When Ba2HfPbO6 (I4/m) is calculated with optB88-vdW, the atomic volume is 15.6 A^3/atom.
We ran GLLB-SC on NaPF$_{6}$ (sodium hexafluorophosphate) (Fm$\bar{3}$m, cubic) and found that its calculated minimum direct energy gap is 13.03 eV.